{"compound": "Si(100)-(2×1), with one H on each dimer atom", "system": "reaction Si-H* + hexyne → Si-(hexyne·H)* (hexyne = 3-hexyne), 1.18 nm² cell", "method": "r2SCAN+rVV10", "remark": "this method missed its lab check on barriers; a higher saddle may lie on the way; an unconfirmed saddle", "transition-state energy relative to the adsorbed state [eV]": 1.21, "transition-state energy referenced to the reactants at infinite separation [eV]": 0.85}
{"compound": "pristine Ru(0001)", "system": "reaction Mo(PhEt)2 → C16H19Mo* + H* (by C-H scission; Mo(PhEt)2 = bis(ethylbenzene)molybdenum), lateral cell area: 1.01 nm²", "method": "r2SCAN+rVV10", "remark": "this method missed its lab check on barriers; crowded by its periodic images; the adsorbed molecule has a nearly broken bond", "transition-state energy relative to the adsorbed state [eV]": 0.37}
{"compound": "Cl-covered Si0.5Ge0.5(100)-(2×1) in which both atoms of every dimer carry one Cl each", "system": "reaction Cl* + SiHCl3 → H* + SiCl4, lateral cell area: 1.22 nm²", "method": "ωB97M-V//r2SCAN+rVV10", "remark": "r2SCAN+rVV10 missed its lab check on barriers; one random arrangement of the alloy", "transition-state energy relative to the adsorbed state [eV]": 1.94, "transition-state energy referenced to the reactants at infinite separation [eV]": 1.61}
{"compound": "m-HfO2(-111) surface with mixed hydroxylation, 2.3 bridging and 2.3 terminal OH per nm²", "system": "reaction O-H* + Si(nPr)Cl3 → O-Si(nPr)Cl2* + HCl (first ligand exchange), 1.31 nm² slab cell", "method": "r2SCAN+rVV10", "remark": "this method missed its lab check on barriers; a lower path may exist", "activation barrier from the start of the path [eV]": 0.48, "apparent barrier referenced to separated reactants [eV]": 0.00, "ΔE‡_rev (referenced to an intermediate) [eV]": 1.91, "overall activation energy, largest rise from any state to a later one, with desorption included [eV]": 0.89}
{"compound": "hydrogen-covered GaN(0001)", "system": "reaction AlCl3(g) + H* → AlCl2* + HCl(g) (exchange with a surface group; the molecule's Cl atom bonds to the surface group's H atom, and the rest of the molecule stays on the surface) at a surface Ga atom, θ(H) = 3/4, in-plane cell area 1.05 nm²", "method": "RPBE//r2SCAN+rVV10", "remark": "not checked against measurements", "activation barrier from an intermediate [eV]": 1.23, "apparent barrier referenced to separated reactants [eV]": 0.62, "ΔE‡_rev (referenced to an intermediate) [eV]": 0.70, "overall activation energy, largest rise from any state to a later one, with desorption included [eV]": 1.23}
{"compound": "a-Si3N4 slab terminated by NH2 (4.3 nm⁻²) and NH (4.3 nm⁻²)", "system": "reaction toluidine → C7H8N* + H* (by N-H scission, opening one of the surface's Si-N bonds; toluidine = p-toluidine), lateral cell area: 1.16 nm²", "method": "optB88-vdW//r2SCAN+rVV10", "remark": "r2SCAN+rVV10 missed its lab check on barriers; its edge-sharing tetrahedra may be unusually reactive; one patch of a glass that a learned potential made; the slab has a lower form", "transition-state energy relative to the adsorbed state [eV]": 1.55, "transition-state energy referenced to the reactants at infinite separation [eV]": 0.56}
{"compound": "a-MoO3 surface (4.1 OH nm⁻²) representing the native oxide of molybdenum", "system": "reaction O-H* + MoO2Br2 → O-MoO2Br* + HBr, lateral cell area: 1.46 nm²", "method": "optB88-vdW//r2SCAN+rVV10", "remark": "r2SCAN+rVV10 missed its lab check on barriers; from a constrained structure, not a true saddle; one patch of a glass that a learned potential made", "transition-state energy relative to the adsorbed state [eV]": 0.96, "transition-state energy referenced to the reactants at infinite separation [eV]": -0.03}
{"compound": "bare W(110)", "system": "reaction Ru(acac)2(CO)2 → Ru(acac)(CO)2* + acac* (Ru(acac)2(CO)2 = bis(acetylacetonato)dicarbonylruthenium), 1.48 nm² cell", "method": "optB88-vdW//r2SCAN+rVV10", "remark": "r2SCAN+rVV10 missed its lab check on barriers; crowded by its periodic images; the adsorbed molecule has a nearly broken bond; the saddle covers only part of the step", "transition-state energy relative to the adsorbed state [eV]": -0.02}
{"compound": "amorphous TiO2 with 4.1 OH per nm²", "system": "reaction SiMe2(NMe2)2 → SiMe2(NMe2)* + NMe2* (SiMe2(NMe2)2 = bis(dimethylamino)dimethylsilane), 1.46 nm² cell", "method": "HSE06-D3(BJ)//r2SCAN+rVV10", "remark": "r2SCAN+rVV10 missed its lab check on barriers; a lower path may exist; one patch of a glass that a learned potential made", "transition-state energy relative to the adsorbed state [eV]": 0.96, "transition-state energy referenced to the reactants at infinite separation [eV]": -0.36}
{"compound": "clean TiN (100) facet", "system": "reaction Ru(tmm)(CO)3 → Ru(tmm)(CO)2* + CO* (Ru(tmm)(CO)3 = tricarbonyl(trimethylenemethane)ruthenium) at a full inhibitor layer of benzenethiol (bound by PhSH → C6H5S* + ½ H2; 2.8 per nm²), less one molecule per cell,, lateral cell area: 1.78 nm²", "method": "optB88-vdW//r2SCAN+rVV10", "remark": "not checked against measurements; a spectator ligand has slipped on or left its metal; an unconfirmed saddle; its electronic state is in doubt", "transition-state energy relative to the adsorbed state [eV]": 1.42}
{"compound": "(111)-oriented Cu2O with a clean surface", "system": "ligand transfer O* + SOCl2 → O-SOCl* + Cl*, which hands Cl to a top Cu atom (originally bonded to 1 O), lateral cell area of 1.24 nm²", "method": "HSE06-D3(BJ)//r2SCAN+rVV10", "remark": "not checked against measurements; a higher saddle may lie on the way; a lower path may exist; its electronic state is in doubt; the path was followed in a higher electronic state; the saddle covers only a later part of the step; the saddle may be that of another motion", "activation barrier relative to the initial state [eV]": 0.11}
{"compound": "α-cristobalite SiO2(101) terminated by 4.9 non-geminal single silanol groups per nm²", "system": "reaction O-AlMe(OiPr)* + O → O-Al(OiPr)(CH2)* + OH (hydrogen abstraction by a radical; following O-H* + AlMe2(OiPr) → O-AlMe(OiPr)* + CH4; the grafted Al is bonded to one O and one OH of the surface), 1.63 nm² slab cell", "method": "ωB97M-V//r2SCAN+rVV10", "remark": "not checked against measurements; a lower path may exist", "forward reaction barrier from the adsorbed state [eV]": 0.23, "apparent barrier referenced to separated reactants [eV]": 0.22, "reverse activation energy from the adsorbed products [eV]": 0.39, "overall activation energy, largest rise from any state to a later one, with desorption included [eV]": 0.23}
{"compound": "Ir(111) whose terrace holds 3.9 Cl atoms per nm²", "system": "etch step *IrCl3 + *Cl → IrCl4(g) (the Ir is an adatom, and takes Cl from the terrace), lateral cell area of 1.02 nm²", "method": "r2SCAN+rVV10", "remark": "not checked against measurements", "barrier height [eV]": 0.43, "reverse activation energy from the adsorbed products [eV]": 0.11}
{"compound": "amorphous Si40C44H60 (SiC:H, [H] = 42 at.%)", "system": "reaction Si-CH3 + H2O → Si-OH + CH4 of one molecule with one Si-CH3 bond, reaction at the bond whose TS lies lowest of those examined", "method": "r2SCAN+rVV10", "remark": "barely checked against measurements; the glass is a bond-switching model; probably about 0.2 eV too low, to judge by coupled cluster on molecules", "E_a (from the molecule's lowest state next to the bond) [eV]": 1.75}
{"compound": "Pt(111) whose terrace holds 3.7 F atoms per nm²", "system": "etch step *PtF + *F → PtF2(g) (the Pt is an adatom, and takes F from the terrace), lateral cell area of 1.07 nm²", "method": "r2SCAN+rVV10", "remark": "not checked against measurements; a higher saddle may lie on the way; its electronic state is in doubt", "barrier height [eV]": 0.30}
{"compound": "AlN(0001) with 3/4 ML NH2 and 1/4 ML NH3 on the top-layer Al atoms", "system": "reaction N-H* + HfCp(OMe)3 → N-Hf(OMe)3* + CpH (HfCp(OMe)3 = (cyclopentadienyl)trimethoxohafnium), lateral cell area: 1.00 nm²", "method": "ωB97M-V//r2SCAN+rVV10", "remark": "r2SCAN+rVV10 missed its lab check on barriers; a lower path may exist; the polar slab has an unscreened field", "transition-state energy relative to the adsorbed state [eV]": 2.09, "transition-state energy referenced to the reactants at infinite separation [eV]": 1.21}
{"compound": "pristine Cu(111)", "system": "reaction Mo(MeCp)(CO)2(NO) → C8H6MoNO3* + H* (by C-H scission; Mo(MeCp)(CO)2(NO) = dicarbonyl(methylcyclopentadienyl)(nitrosyl)molybdenum), lateral cell area: 0.88 nm²", "method": "r2SCAN+rVV10", "remark": "this method missed its lab check on barriers; a lower path may exist", "transition-state energy relative to the adsorbed state [eV]": 1.54, "transition-state energy referenced to the reactants at infinite separation [eV]": 0.26}
{"compound": "pristine Mo(110)", "system": "reaction Mo(NtBu)2(NMe2)2 → Mo(NtBu)2(NMe2)* + NMe2* (Mo(NtBu)2(NMe2)2 = bis(tert-butylimido)bis(dimethylamido)molybdenum), lateral cell area: 1.54 nm²", "method": "r2SCAN+rVV10", "remark": "this method missed its lab check on barriers", "transition-state energy relative to the adsorbed state [eV]": 0.64, "transition-state energy referenced to the reactants at infinite separation [eV]": -4.66}
{"compound": "hydroxylated monoclinic-phase ZrO2 (-111), bridging OH site density 4.5 per nm²", "system": "reaction O-H* + Hf(NMe2)4 → O-Hf(NMe2)3* + HNMe2 (first ligand exchange), 1.33 nm² slab cell", "method": "r2SCAN+rVV10", "remark": "this method missed its lab check on barriers", "forward reaction barrier from the adsorbed state [eV]": 0.35, "apparent barrier referenced to separated reactants [eV]": -2.64, "reverse activation energy from the adsorbed products [eV]": 0.72, "overall activation energy, largest rise from any state to a later one, with desorption included [eV]": 0.61}
{"compound": "a-Si2N2O with NH2, OH and NH surface densities of 1.7, 3.4 and 3.4 nm⁻²", "system": "reaction PH3 → PH2* + H* (with the H going to the surface's N or O, opening one of the surface's Si-N bonds), lateral cell area: 1.18 nm²", "method": "optB88-vdW//r2SCAN+rVV10", "remark": "r2SCAN+rVV10 missed its lab check on barriers; its edge-sharing tetrahedra may be unusually reactive; one patch of a glass that a learned potential made; the slab has a lower form", "transition-state energy relative to the adsorbed state [eV]": 1.85, "transition-state energy referenced to the reactants at infinite separation [eV]": 1.46}
{"compound": "otherwise H-covered (11-20) surface of 4H-SiC", "system": "reaction Cl* + H* → HCl(g) (recombinative desorption) at two bonded surface atoms (Si-Cl and C-H), 1.07 nm² slab cell", "method": "RPBE//r2SCAN+rVV10", "remark": "r2SCAN+rVV10 missed its lab check on barriers; no saddle was found", "forward activation energy [eV]": 3.26}
{"compound": "Ge(100)-(2×1), with one H on each dimer atom", "system": "etch step (*Ge)2(*GeH)GeH + MeOH(g) → (*Ge)2(*GeH)Ge(OCH3) + H2(g) (MeOH replacing H), 1.28 nm² cell", "method": "rev-vdW-DF2//r2SCAN+rVV10", "remark": "r2SCAN+rVV10 missed its lab check on barriers", "ΔE‡ relative to the adsorbed reactants [eV]": 1.54, "ΔE‡ measured from the separated reactants [eV]": 1.24, "reverse activation energy relative to the adsorbed products [eV]": 1.55, "overall activation energy (maximum energy rise from any state to any later state, desorption included) [eV]": 1.54}
{"compound": "amorphous Al2O3 with 7.2 OH per nm²", "system": "reaction OH* + iPrOH → OiPr* + H2O (iPrOH = isopropanol), 1.11 nm² cell", "method": "optB88-vdW//r2SCAN+rVV10", "remark": "r2SCAN+rVV10 missed its lab check on barriers; one patch of a glass that a learned potential made; the slab has a lower form", "transition-state energy relative to the adsorbed state [eV]": 0.97, "transition-state energy referenced to the reactants at infinite separation [eV]": -0.29}